Computed values

ωB97M-V/C-PCM//B3LYP-D4 predicts that the aqueous YCl2(H2O)-OY(OH)2(H2O) + H3PO4 reaction (Y–O cleavage, Y2O3 cluster model) (3 additional explicit waters, etchant concentration 1 mol/L, via initial coordination of the entering group to the metal) (remark: this method missed its lab check; includes the metal's uptake of water; the metal may hold too few waters; forms with a further bridge, which can be much lower, were left out) has a Gibbs energy of the product complex relative to the separated reactants (25 °C) of -180.5 kJ/mol.

LC-ωPBE-D3(BJ)/SMD//B3LYP-D4 gives acid hydrolysis of the Si-O bond in SiF3-OB(OH)2 (a borosilicate glass cluster model) with H3O⁺ in aqueous solution (3 extra explicit H2O, [etchant] = 1 M, associative pathway) (remark: this method missed its lab check; probably too high, as the hydronium must stay beside the bond) a Gibbs energy of the product complex relative to the separated reactants (25 °C) of 42.5 kJ/mol.